Simulation summary

r2SCAN meta-GGA gives Y3HgC [Imma] a formation energy from the elements of -0.56 eV/atom.